Calculations on Sr5As2 (C2/c) with r²SCAN+rVV10 yield a total magnetic moment per atom of 0.00 μB/atom.
With r²SCAN with HSE06 band edges, we obtain for a F-for-O substitution (F_O) in ZnBa2Si2O7 (C2/c) (Wyckoff site 8f, x = 0.11, y = 0.13, z = 0.13, optimal growth conditions for forming this defect) a formation energy for E_F in the middle of the band gap of 0.46 eV.
With DFT-r2SCAN, we obtain for BeMgS2 (I-42d) a polaron-renormalized hole effective mass of 1.5 m₀.
With r²SCAN+rVV10, we obtain for the 193Ir Mössbauer effect in ZnIrSr2 (R3m) a ΔE_Q(Ir) of 2.14 mm/s, a main component V_zz of the EFG tensor at Ir of 13.9 ×10²¹ V/m² and a η of the EFG at Ir of 0.00.